First-principles data

Task: estimate the transition-state theory on optB88-vdW//r2SCAN+rVV10 result for the reaction O-H* + SiMe3(NHSiMe3) → O-SiMe3* + SiMe3(NH2) (SiMe3(NHSiMe3) = hexamethyldisilazane) on methylated a-SiO₂ (SiOCH model) with 2.8 Si-CH₃ and 1.4 OH per nm² (1.45 nm² surface unit cell, gas-phase pressure of 10 Pa) (remark: r2SCAN+rVV10 missed its lab check on sticking probabilities; one patch of a glass that a learned potential made; the slab may have a lower form).
Answer: log10 of the net rate per site in s⁻¹, ignoring competing reactions (150 °C) 1.5, log10 of the net rate per site in s⁻¹, ignoring competing reactions (250 °C) 0.6, log10 of the net rate per site in s⁻¹, ignoring competing reactions (350 °C) 0.0 and log10 of the net rate per site in s⁻¹, ignoring competing reactions (450 °C) -0.4

Task: estimate the RPBE on rescaled rev-vdW-DF2 geometries result for B-substituted Nb(110) (one host atom replaced in the top layer) (B shifts off the site during geometry optimization) (remark: the same calculation in rev-vdW-DF2 missed its lab check on pure metals).
Answer: substitution energy (B taken from gaseous BH3 minus 3/2 H2, Nb returned to solid Nb) -0.33 eV and segregation energy (from the like site 4.6 Å deep, negative if this site is favored) -0.82 eV

Task: estimate the HSE06 hybrid DFT result for 2H-MoS₂ (monolayer, free-standing), defect: CH₃_S (remark: the same atoms are lower as another defect; the spin is unsure; such sites, shapes and spins missed their lab check).
Answer: net spin moment (charge -1) 2 μB

Q: What does r2SCAN meta-GGA give for the point defect Mnᵢ in Si (spin state with total moment 5 μB for defect charge +2 and 4 μB for defect charge +1) (remark: such energies were too low in their lab check)?
A: The vertical emission energy if radiative (electron capture at charge +2) is 0.68 eV and the vertical photoionization energy (hole release from charge +2) is 0.09 eV.